* trigonal ScGa₃S₆ (P3̄1c, no. 163): a learned potential, Reuss's bound at 300 K, on a structure that the potential relaxed and DFT didn't KR (300 K, MLIP) 14.8 GPa
* cubic PON (I4̄3m, no. 217): a learned potential, Reuss's bound at 300 K, on a structure that the potential relaxed and DFT didn't KR (300 K, MLIP) 13.9 GPa [lab value: PON (cristobalite-type, I-42d): bulk modulus 59.8 GPa (single crystal, 298 K, fourth-order Birch-Murnaghan fit to 55 GPa, single-crystal X-ray diffraction)]
* CuMn2InTe4 (I-42m): a learned potential, Reuss's bound at 300 K, on a structure that the potential relaxed and DFT didn't KR (300 K, MLIP) 45.4 GPa
* Ca2Cu3O5 (Cmmm): a learned potential, Reuss's bound at 300 K, on a structure that the potential relaxed and DFT didn't KR (300 K, MLIP) 108.1 GPa
* LuBO3 (C2/c): a learned potential, Reuss's bound at 300 K, on a structure that the potential relaxed and DFT didn't KR (300 K, MLIP) 181.4 GPa
* Y2CrSbO7 (Imma): a learned potential, Reuss's bound at 300 K, on a structure that the potential relaxed and DFT didn't KR (300 K, MLIP) 192.0 GPa
* Cs2SrVF6 (Fm-3m): a learned potential, Reuss's bound at 300 K, on a structure that the potential relaxed and DFT didn't KR (300 K, MLIP) 56.6 GPa
* monoclinic Sc₂SnS₅ (C2/m, no. 12): a learned potential, Reuss's bound at 300 K, on a structure that the potential relaxed and DFT didn't KR (300 K, MLIP) 41.1 GPa
* cubic ordered LiI₀.₂₅Cl₀.₇₅ (Pm3̄n, no. 223): a learned potential, Reuss's bound at 300 K, on a structure that the potential relaxed and DFT didn't KR (300 K, MLIP) 24.9 GPa
* hexagonal ordered Ta₀.₅Nb₀.₅N (P6̄m2, no. 187): a learned potential, Reuss's bound at 300 K, on a structure that the potential relaxed and DFT didn't KR (300 K, MLIP) 342.4 GPa
* cubic Pm₃Pd₂₀As₆ (Fm3̄m, no. 225): a learned potential, Reuss's bound at 300 K, on a structure that the potential relaxed and DFT didn't KR (300 K, MLIP) 149.3 GPa
* tetragonal YCoC (P4₂/mmc, no. 131): a learned potential, Reuss's bound at 300 K, on a structure that the potential relaxed and DFT didn't KR (300 K, MLIP) 135.2 GPa
* cubic Cs₂SrNiF₆ (Fm3̄m, no. 225): a learned potential, Reuss's bound at 300 K, on a structure that the potential relaxed and DFT didn't KR (300 K, MLIP) 59.9 GPa
* Ti2O3 (R-3c): a learned potential, Reuss's bound at 300 K, on a structure that the potential relaxed and DFT didn't KR (300 K, MLIP) 211.8 GPa [lab value: bulk modulus 207.29 GPa (α-Al2O3 type, 300 K, adiabatic, Hill average of single-crystal constants, ultrasonic pulse)]
* MgMnNi4Ge2 (Fd-3m): a learned potential, Reuss's bound at 300 K, on a structure that the potential relaxed and DFT didn't KR (300 K, MLIP) 136.5 GPa
* cubic PmPd₄Ag (F4̄3m, no. 216): a learned potential, Reuss's bound at 300 K, on a structure that the potential relaxed and DFT didn't KR (300 K, MLIP) 135.1 GPa